Task: estimate the r2SCAN result for hexagonal Ca$_{2}$RhAl$_{3}$ intermetallic (P6$_{3}$/mmc, hexagonal).
Answer: heat of formation -0.6 eV/atom